First-principles data

According to RPBE on rescaled r²SCAN geometries, a freestanding 1.07 nm thick membrane with (001) surface orientation, made of TiSi2 (Fddd, No. 70) (thickness of 5 atomic layers, top surface covered by an ordered layer of adsorbed oxygen at 5.1 atoms nm⁻², lattice parameters ordered a < b < c) has a Fermi-level DOS normalized per conductor atom of 0.503 states/(eV atom). According to LDA on PBEsol geometries, carbon atoms inserted at random interstitial positions in CoSi2 (Fm-3m, No. 225) (c = 12.1/100 per lattice site, initialized at the position found in a DFT site search) (remark: the interstitials may not be on their most stable site; the lattice partly rebuilt itself on relaxing; some light atoms bonded to each other; not fully relaxed) has a g(EF), electronic density of states per atom at the Fermi level of 0.28 states/(eV atom). At the PBEsol + non-self-consistent spin-orbit coupling on rescaled r²SCAN geometries level, a freestanding 1.43 nm thick membrane with (0001) surface orientation, made of MoP (P-6m2, No. 187) (atomic layers: 9, termination: Mo on both faces) shows a g(EF), electronic density of states per atom at the Fermi level of 0.604 states/(eV atom). According to r2SCAN, a freestanding 1.94 nm thick membrane with (100) surface orientation, made of RuAl (Pm-3m, No. 221) (atomic layers: 13, termination: Al on both faces) has a g(EF), electronic density of states per atom at the Fermi level of 0.590 states/(eV atom). At the RPBE on rescaled r²SCAN geometries level, a freestanding 0.67 nm thick membrane with (010) surface orientation, made of NiSi (Pnma, No. 62) (thickness: 4 atomic layers, adsorbate: F (ordered, top side only), coverage: 3.5 atoms/nm²) shows a Fermi-level DOS normalized per conductor atom of 0.397 states/(eV atom). According to PBEsol, hydrogen atoms inserted at random interstitial positions in CuAl2 (I4/mcm, No. 140) (c = 11.9/100 per lattice site) has a g(EF), electronic density of states per atom at the Fermi level of 0.25 states/(eV atom). According to LDA on PBEsol geometries, random vacancies on the Al sublattice of Al2Y (Fd-3m, No. 227) (5.9 defects per 100 lattice sites, i.e. 9% of the Al sublattice) has a g(EF), electronic density of states per atom at the Fermi level of 0.68 states/(eV atom). According to LDA on PBEsol geometries, random vacancies on the Si sublattice of ScSi (Cmcm, No. 63) (6.2 defects per 100 lattice sites, i.e. 12% of the Si sublattice) (remark: run without spin, though such a defect may be magnetic) has a g(EF), electronic density of states per atom at the Fermi level of 0.67 states/(eV atom).